DFT results

According to r2SCAN+rVV10, charge-compensated Gd/Ge co-doped polar orthorhombic Hf0.5Zr0.5O2 (Pca2_1) with Gd on 6.25% and Ge on 3.12% of cation sites and vacancies on 1.56% of O sites (stress-free, single Zr15Hf14Gd2GeO63 special quasirandom structure, collective polarization reversal through the nonpolar tetragonal intermediate) has an anion switching displacement relative to the cations (mean) of 0.491 Å and an average effective charge carried by an anion during switching of -1.97 e. According to B3LYP-D4/C-PCM, the intermediate in the aqueous cleavage of the Si-Ge bond of SiH2(GeH3)-GeH3 (a cluster model of SiGe) by water (helped by HF) (3 further explicit waters, etchant at 1 mol/L, direct path with no adduct; at this point: with the bond broken and a new group on the center) has a d(Si–Ge) for the bond to the leaving group of 4.207 Å, a Si–O distance to the incoming group of 1.689 Å and a ∠(new ligand–central atom–leaving group) of 44 deg.